DFT results

Calculations on the (100) NaLiTe surface in Pnma, #62 (11.4 Å thick) with LDA (remark: doubtful: it includes the strain energy of another functional's geometry) yield a surface formation energy of 0.61 J/m2.

With HSE06, we obtain for C_i⁰ in Sc5SbTe4 in I4/m, #87 (30-atom supercell) a N(E) within ~0.4 eV of EF of 0.453 states/eV per atom.

With HSE12s, we obtain for the (001) K2Ag2GeS4 surface in Fddd, #70 (15.5 Å thick) a calculated smallest valence-to-conduction band gap at the same k-point of 3.176 eV.

Calculations on the (101) surface of Zr4AuAs in P4/mcc (6.3 Å film) with HSE12s+SOC yield a work function Φ of 3.55 eV.

With PET-OMat-S (machine-learned potential), we obtain for the (11-20) lithium sulphide surface in P63/mmc, #194 (9.7 Å thick) a surface formation energy of 0.45 J/m2.

Calculations on FeCoNi4 in Pmm2, #25 with PET-OMat-S (machine-learned potential) yield a heat of formation of -0.03 eV per atom.

With HSE06+D3, we obtain for CaMgP2Te6 in R3 an atomic volume of 31.9 Å³/atom.

Calculations on Be_Ge (site 2 of 2) in ST12 germanium (substitution level 1/24) with OFR2 (remark: doubtful: it includes the strain energy of another functional's geometry) yield a substitution energy of 1.75 eV.

Calculations on Li_i⁰ in Pb3Zr2TiO9 in P3m1, #156 (30-atom supercell) with SOGGA (remark: doubtful) yield a net spin magnetization integrated over the cell of 0.099 μ_B and a max. atomic spin moment ms of 0.054 μ_B.

Calculations on P_i⁰ in Ta2Nb6AsP7 in Amm2, #38 (32 atoms per supercell, pure elements as reference) with r2SCAN (remark: doubtful) yield a defect formation enthalpy ΔHf of 2.94 eV.

With r2SCAN, we obtain for Cu2GeSeS2 in Cc, #9 a heat of formation of -0.37 eV per atom.

Calculations on Mg13Ag2 in P-1, #2 with LDA yield a N(E) within ~0.4 eV of EF of 0.356 states/eV per atom.